Calculated properties

CH2CHCH2-precovered Rh(111) (3.0 CH2CHCH2 per nm²) with adsorbed CH3CH(CH3)OH, 1.01 nm² cell
functional: rev-vdW-DF2
adsorbate C–C bond length: 1.52 Å
carbon–oxygen bond length in the adsorbate: 1.44 Å

hydroxylated wurtzite ZnO(0001) (5.6 bridging OH/nm²), surface O atom (bonded to 2 H and Zn; donating an H bond to O; 0.6 Å above the adsorbate-free surface's top heavy atom) beside intact adsorbed CO2, coverage 0.92 per nm²
functional: PBEsol ΔSCF on r2SCAN+rVV10 geometries
remark: the slab has an unscreened polarization field; the slab's own field lowers the top's lines by roughly 0.2 eV against the substrate's; a bond of the surface opens
O 1s BE (vs. E_vac of the adsorbate-free surface, one-point calibration to experiment): 536.44 eV
O 1s CLS relative to the substrate component: 2.92 eV

4H-silicon carbide, complex of a vacant Si site and a Mg-for-Si substitution, on the quasi-cubic site of Si and the quasi-cubic site of Si, net spin 0 μB at charge 0 and 1 μB at charge -1, in a metastable form at charge 0
functional: HISS
remark: the same atoms are lower as another defect; may be a broken-symmetry spin state; such barriers missed their lab check, and real ones can be far lower
nonradiative hole capture barrier in the Marcus approximation, charge state -1 before capture: 0.09 eV

monoclinic gallium(III) oxide, complex of a Mg-for-Ga substitution and a Be-for-Ga substitution, charge -1, spin 1/2, on the Ga site with 4 O at a mean 1.84 Å and the Ga site with 6 O at a mean 2.00 Å, about C1 symmetry, nucleus: O with 3 Ga at 1.86 to 1.96 Å, 2.61 Å from the atom with the most spin
functional: r2SCAN on HSE06 geometries
quadrupolar coupling constant χ of oxygen-17: 3.74 MHz
Voronoi spin population of the atom: 0.113 electrons

ruthenium monosilicide in Pm-3m, no. 221, Ag impurity, rich limits set by the pure elements or spontaneous vacancies, ignoring other compounds
functional: optB86b-vdW on r2SCAN geometries
remark: the same calculation in r2SCAN missed its lab check; may not be converged with the cell's size; this route is in doubt
Ru-rich equilibrium activation enthalpy of diffusion via V_Ru, with its most stable site as the zero of energy: 6.08 eV
equilibrium activation energy Q for diffusion via Si vacancies in the Ru-rich limit, measured from its lowest-energy site: 2.39 eV
equilibrium activation energy Q for diffusion via Ru vacancies in the Si-rich limit, measured from its lowest-energy site: 4.27 eV
Si-rich equilibrium activation enthalpy of diffusion via V_Si, with its most stable site as the zero of energy: 3.00 eV

S diffusion along the Σ5 (310)[001] symmetric tilt grain boundary in fcc Ir
functional: RPBE
remark: the same calculation in r2SCAN missed its lab check
energy barrier for S interstitial or interstitialcy migration along [001]: 1.23 eV
energy barrier for S interstitial or interstitialcy migration along [1-30]: 1.20 eV

anatase cell of 12 TiO2 units with 4 Zn and 8 Ta occupying Ti positions, lowest arrangement found, stress-free, space group P-1, the ideal anatase cell's axes a ≤ b, single domain at 0 K and fixed strain
functional: DFT-PBEsol
remark: the same calculation in r2SCAN+rVV10 missed its lab check
orientationally averaged static dielectric constant: 21.6
static dielectric constant along a: 19.7
zero-frequency dielectric constant for E ∥ b: 26.7
c-axis static κ: 18.5

As2Se3 in non-crystalline form, one H2O molecule, at one cell's lowest site, centred 3.02 Å from the nearest atom of the undisturbed glass, closest contact H to Se 2.50 Å, at rest
functional: r2SCAN+rVV10
remark: a learned potential made the glass
harmonic wavenumber ν̃ of the 7th highest guest mode in a rigid glass matrix: 150 cm^-1
harmonic wavenumber ν̃ of the 8th highest guest mode in a rigid glass matrix: 100 cm^-1
harmonic wavenumber ν̃ of the 9th highest guest mode in a rigid glass matrix: 80 cm^-1

the gas-phase ligand exchange MoHCp(CO)3 + SiH3N(CH3)2 → Mo(N(CH3)2)Cp(CO)3 + SiH4
functional: ωB97X-D3(BJ)
molar reaction entropy Δ_rS at T = 298 K and p = 1 bar: -35.8 J/(mol K)
zero-point energy difference (products minus reactants): -4.3 kJ/mol

TiSi2(131) surface step SiI2N(CH3)2(ad) → SiIN(CH3)2(ad) + I(ad) (Strukturbericht C54, Si/Ti-terminated, cell edges a < b < c)
functional: harmonic transition-state theory on r2SCAN+rVV10//rev-vdW-DF2
remark: the same calculation in rev-vdW-DF2 missed its lab check on barriers; an adsorbate has partly split; no saddle was found on the path
log10(k_1/s⁻¹), forward step, T = 200 °C: 12.9
log10(k_1/s⁻¹), forward step, T = 300 °C: 13.0
log10(k_1/s⁻¹), forward step, T = 400 °C: 13.1

ScAl in Pm-3m, no. 221, V_Sc–Ar complex, Ar next to 8 Al and 6 Sc
functional: DFT-r2SCAN
Bader charge on Ar: -0.26 e
Ar Bader volume: 19.3 Å³

a 4-atom Mn cluster on Ru(0001), with a quarter layer of O in hcp hollows (2×2), unreacted with the surface
functional: DFT-PBEsol
remark: the same calculation in r2SCAN+rVV10 missed its lab check; a larger cell may hold a lower, longer shape; rests on an intact structure that is metastable against reacting with the surface
relative energy of the upright or heaped isomer with respect to the flat-lying isomer: 1.34 eV

reaction AlH(CH3)2* → Al(CH3)2* + H* on Al-terminated γ-TiAl(110) precovered with 17.5 Al per nm², 1.37 nm² cell
functional: rev-vdW-DF2
remark: this method missed its lab check on clean surfaces' barriers
apparent activation energy relative to the gas-phase reactant: -0.86 eV
difference in gas-referenced transition-state energy between the covered and clean surfaces (covered − clean): 0.69 eV

amorphous mixed oxide of indium, gallium and zinc in the atomic proportions 2:1:2, Zn atom (neighbours O at 1.85, 1.94, 2.02 and 2.04 Å; nearest metal Zn at 2.84 Å; 2.36 Å from the defect) at an O vacancy (charge +2; the missing O was bonded to 1 In, 1 Ga and 2 Zn; nearest metals Ga at 2.1 Å, Zn at 2.4 Å, In at 2.6 Å, Zn at 2.8 Å and In at 3.1 Å)
functional: LAK on r2SCAN geometries
remark: such values missed their lab check; a learned potential made the glass; includes a lasting rearrangement of the glass
QCC C_Q for Zn-67: -29.3 MHz
quadrupolar asymmetry: 0.72

Mg3CdTe4 in P-43m, no. 215, Si-for-Cd substitution, an ordered alloy
functional: DFT-HSE06
spectral width of the emission at T = 300 K (h⁺ capture, initial q = 0): 0.36 eV

amorphous In-Ga-Zn oxide (In:Ga:Zn = 2:3:1), Ga atom (bonded to 5 O at 1.84 to 2.15 Å), defect-free, quenched sample 5
functional: r2SCAN with semicore states
remark: such values missed their lab check; a learned potential made the glass
quadrupole interaction constant C_Q of the ⁷¹Ga nucleus: -23.9 MHz

Si0.5Ge0.5(100)-(2×1), with one Cl on each dimer atom, C atom (in C2H5; bonded to 2 H and C, and to Ge of the surface) of reacted GaEt3 (split into C4H10ClGa (with Cl from the slab, on Cl) and C2H5 (on Ge)), coverage 0.82 per nm²
functional: r2SCAN ΔSCF on r2SCAN+rVV10 geometries
remark: not checked against measurements; one random arrangement of the alloy; other products may be lower
C 1s CLS relative to C bonded to 2 H, C and Ga in gas-phase TEGa: -0.02 eV
initial-state contribution to ΔE_B(C 1s) relative to C bonded to 2 H, C and Ga in gas-phase Ga(C2H5)3: 1.93 eV
final-state (screening) part of the C 1s shift (relative to C bonded to 2 H, C and Ga in gaseous GaEt3): -1.95 eV

triply O-backbonded Ge dangling bond near the interface of nitrogen-incorporated GeO2 on Ge(001), 5.1 Å into the amorphous GeO2 from interface 1, total charge 0, reaction: Ge• + HCl → Ge-Cl + H
functional: RPBE
remark: one path at one site in one model; the released atom ends up bonded, not free; not checked against measurements
energy of the initial state with respect to the neutral dangling bond plus free HCl: 1.10 eV
ΔE_TS vs. DB⁰ + HCl(g): 2.09 eV
energy of the final state with respect to the neutral dangling bond plus free HCl: 0.99 eV

hydroxylated anatase TiO2(001) at a terminal OH coverage of 4.7 nm⁻², O atom (bonded to H and P; donating an H bond to O; O-P 1.53 Å) of intact adsorbed BuPO3H2, coverage 0.78 per nm²
functional: PBEsol ΔSCF on r2SCAN+rVV10 geometries
remark: its lab check passed, but had no case like this; the real surface's full reconstruction is left out
O 1s BE (vs. E_vac of the adsorbate-free surface, one-point calibration to experiment): 537.85 eV
O 1s CLS relative to the substrate component: 2.16 eV

am-In2O3, In atom (bonded to 5 O; 2.88 Å from the defect) at interstitial H (charge -1; as H on metal; nearest metals In at 1.9 Å, In at 2.7 Å, In at 2.9 Å, In at 3.1 Å and In at 3.2 Å)
functional: DFT-r2SCAN
remark: such values missed their lab check, which had only other elements; a learned potential made the glass; usually not the lowest form at this charge
¹¹⁵In quadrupolar coupling constant C_Q: -206 MHz
quadrupolar asymmetry: 0.66

amorphous mixed oxide of indium, gallium and zinc in the atomic proportions 1:1:2, O atom (bonded to 1 In, 1 Ga and 2 Zn; to 1 In, 1 Ga and 1 Zn without the defect; 2.96 Å from the defect) at an O vacancy holding two H (charge +2; as one H on metal and a hydroxyl; the missing O was bonded to 1 Ga and 2 Zn; nearest metals Ga at 1.9 Å, Zn at 2.0 Å, Zn at 2.5 Å, Ga at 3.3 Å and Zn at 3.4 Å)
functional: DFT-r2SCAN
remark: not checked against measurements; a learned potential made the glass; without the cell's charged background, about 0.2 eV higher per unit of positive charge; with the core hole its sign may differ
initial-state chemical shift of the O 1s binding energy from its mean in the defect-free film: -0.02 eV
O 1s binding energy shift without final-state effects, relative to the same atom in the absence of the defect: 0.20 eV

(110)-stacked superlattice of perovskite-structured BaTiO3 and BaSnO3, 1 and 1 cation planes in turn, stress-free, space group P4mm
functional: r2SCAN+rVV10
remark: not checked against measurements
VBM O fraction: 0.99
titanium character of the conduction-band-edge states: 0.45
tin character of the conduction-band-edge states: 0.32
oxygen character of the conduction-band-edge states: 0.23

pre-reaction complex of the gas-phase protolysis ScBr3 + CH3CH(CH3)OH → Sc(CH3CH(CH3)O)Br2 + HBr, singlet
functional: ωB97X-D3(BJ)
entropy relative to the separated reactants at 298 K and 1 bar: -166.7 J/(mol K)
total Hirshfeld charge of the reactant 1 fragment: -0.32 e

monoclinic ZrO2 in P21/c, interstitial C, net spin 0 μB at charge +4 and 1 μB at charge +3, in a metastable form at charge +3
functional: DFT-r2SCAN
remark: one charge is never the lowest (negative U); the host also self-traps holes; such energies were too low in their lab check
classical (Franck-Condon) emission energy for radiative hole capture at charge +3: 0.37 eV
E_opt (vertical), hole photoionization to the valence band from charge +4: 3.64 eV

gaseous TeCl2, name: tellurium dichloride
functional: G0W0@ωB97X-D3(BJ)//ωB97X-D3(BJ)
IE of occupied level 1, numbered from the top with degenerate levels merged: 8.7 eV

HZO in Pc, no. 7, complex of an Y-for-Zr substitution and a W-for-Hf substitution, polar orthorhombic phase, Hf and Zr in alternate (001) planes, charge -1, spin 1, about C1 symmetry, nucleus: O with 1 W at 2.05 Å, 1 Hf at 2.14 Å and 1 Zr at 2.16 Å, 2.05 Å from the atom with the most spin
functional: r2SCAN on HSE06 geometries
quadrupolar coupling constant χ of oxygen-17: 2.65 MHz
Voronoi spin population of the atom: 0.074 electrons

bare TiN(100), reaction TaCl5 → TaCl4* + Cl* (dissociative adsorption), 1.16 nm² cell
functional: transition-state theory on r2SCAN+rVV10
remark: this method missed its lab check on barriers
log k (base 10, s⁻¹) referenced to the adsorbed state, T = 100 °C: -1.2
log k (base 10, s⁻¹) referenced to the adsorbed state, T = 200 °C: 1.7
log k (base 10, s⁻¹) referenced to the adsorbed state, T = 300 °C: 3.7
log k (base 10, s⁻¹) referenced to the adsorbed state, T = 400 °C: 5.0

amorphous Zn2SiO4, reaction Si-O + H2 → Si-H + H-O of one molecule with one Si-O bond, at one 1.6 Å bond picked as typical, with the attacked Si bonded to 4 O, and the leaving O to 1 Si and 2 Zn at angles of 96° and 149° to the bond
functional: rev-vdW-DF2 on r2SCAN+rVV10 geometries
remark: the same calculation in r2SCAN+rVV10 missed its lab check on reaction energies; a learned potential made the glass; other bonds change too; the search is unsure in glasses with a metal; reducing the cations instead may be far more favourable; the attacked bond doesn't fully break
ΔE_rxn (vs. free molecule + empty glass, negative = favourable): 1.05 eV

IGZO in P2/m, no. 10, complex of a Zn-on-Ga antisite defect and a Ga-on-Zn antisite defect, with its cations ordered, net spin 1 μB at charge +1 and 0 μB at charge 0, in a metastable form at charge +1
functional: HISS
remark: such barriers missed their lab check, and real ones can be far lower
classical electron trapping barrier from configuration-coordinate potential energy curves, defect charge +1 before capture: 0.72 eV

GaN (wurtzite), Mg content 16.7% and Ti content 16.7% of cation sites, (0001) film at +2% biaxial strain, one quasi-random Ga32Mg8Ti8N48 cell
functional: DFT (LDA)
remark: the same calculation in r2SCAN+rVV10 missed its lab check
ε∞ (E ⊥ c): 6.33
high-frequency relative permittivity ε_∞ along c: 6.58

rock-salt MgO with 2 Ga for Mg and 2 Li for Mg in 16 formula units, lowest arrangement found, stress-free, space group P4/mmm, pseudocubic axes a ≤ b ≤ c
functional: DFT-PBEsol
remark: not checked against measurements
lattice parameter along the a axis: 4.187 Å
b: 4.200 Å
lattice parameter c: 4.200 Å
V/f.u.: 18.46 Å³

amorphous mixed oxide of indium, gallium and zinc in the atomic proportions 3:2:1, Ga atom (neighbours O at 1.82, 1.84, 1.88 and 1.88 Å; nearest metal In at 3.26 Å; 2.66 Å from the defect) at interstitial H (charge +1; as a hydroxyl; nearest metals Ga at 2.3 Å, Zn at 2.5 Å, Ga at 2.7 Å, In at 2.7 Å and Ga at 3.0 Å)
functional: HSE06 on r2SCAN geometries
remark: such values missed their lab check; a learned potential made the glass
quadrupole interaction constant C_Q of the ⁷¹Ga nucleus: 16.4 MHz
quadrupolar asymmetry: 0.63